Simulation summary

When Cs$_2$Zr(IO$_3$)$_6$ (R$\bar{3}$) is calculated with r2SCAN, the electrons per atom (filled shells, Cs 5p) is 6.0, the band centre from the valence band top (filled shells, Cs 5p) is -5.53 eV, the electrons per atom (filled shells, Zr 4d) is 1.8, the band centre from the valence band top (filled shells, Zr 4d) is -3.66 eV, the electrons per atom (filled shells, I 5p) is 2.2 and the band centre from the valence band top (filled shells, I 5p) is -4.90 eV.
When ordered Cu$_3$Sn$_{0.5}$Ge$_{0.5}$ (Pmm2) is calculated with r2SCAN, the electrons per atom (filled shells, Cu 3d) is 9.8, the band centre from the Fermi level (filled shells, Cu 3d) is -3.38 eV, the electrons per atom (filled shells, Sn 5s) is 1.5, the band centre from the Fermi level (filled shells, Sn 5s) is -8.28 eV, the electrons per atom (filled shells, Sn 5p) is 3.4 and the band centre from the Fermi level (filled shells, Sn 5p) is -4.14 eV.